First-principles data

## Mg-substituted GaN (P63mc, Ga-site dopant fraction 6.25%, dopant concentration 2.7×10²¹ cm⁻³), regularly spaced neutral dopants, constrained to the pristine r2SCAN cell, no SO coupling
TASK on r2SCAN geometries results
remark: the same calculation in HSE06 missed its lab check; the mass is rough, as the band is strongly mixed
m*_h,opt: 1.83 m_0
bare plasma energy: 1.44 eV

## Ta-doped 2H-MoTe₂ (P63/mmc, 12.5% of Mo sites substituted, 1.6×10²¹ cm⁻³), ordered uncharged dopants in a bulk layered crystal, r2SCAN+rVV10-optimized lattice of the undoped material, spin-orbit effects ignored
TASK on r2SCAN+rVV10 geometries results
remark: the same calculation in HSE06 missed its lab check; the band is ill-defined at some k-points; the mass is rough, as the band is strongly mixed; the sampled k-points may miss some valleys
m*_h,opt: 1.38 m_0
bare plasma energy: 1.27 eV

## Si (Fd-3m) doped with 1.85 at.% substitutional B (9.2×10²⁰ cm⁻³), regularly spaced neutral dopants, constrained to the pristine r2SCAN cell, no SO coupling
HSE06 on r2SCAN geometries results
remark: this method missed its lab check
m*_h,opt: 0.372 m_0
bare plasma energy: 1.85 eV

## As-doped 2H-WSe₂ (P63/mmc, 6.25% of Se sites substituted, 2.0×10²¹ cm⁻³), ordered uncharged dopants in a bulk layered crystal, r2SCAN+rVV10-optimized lattice of the undoped material, spin-orbit effects ignored
TASK on r2SCAN+rVV10 geometries results
remark: the same calculation in HSE06 missed its lab check; the sampled k-points may miss some valleys
m*_h,opt: 0.840 m_0
bare plasma energy: 1.82 eV

## 3C-SiC (F-43m) with Al on 0.926% of the Si sites (4.5×10²⁰ cm⁻³), periodic array of neutral dopants, at the undoped r2SCAN lattice, no spin-orbit coupling
TASK on r2SCAN geometries results
remark: the same calculation in HSE06 missed its lab check
m*_h,opt: 0.690 m_0
bare plasma energy: 0.946 eV

## Al-doped SiGe (F-43m, 2.2×10²⁰ cm⁻³, 0.926% of Si sites substituted), ordered alloy, neutral dopants in a periodic supercell, undoped r2SCAN lattice parameters, without SOC
LAK on r2SCAN geometries results
remark: the same calculation in HSE06 missed its lab check
m*_h,opt: 0.310 m_0
bare plasma energy: 0.982 eV

## P-substituted 2H-WSe₂ (P63/mmc, 1.56% of Se replaced, N_P = 5.0×10²⁰ cm⁻³), ordered uncharged dopants in a bulk layered crystal, r2SCAN+rVV10-optimized lattice of the undoped material, spin-orbit effects ignored
r2SCAN on r2SCAN+rVV10 geometries results
remark: the same calculation in HSE06 missed its lab check; the sampled k-points may miss some valleys
m*_h,opt: 0.982 m_0
bare plasma energy: 0.841 eV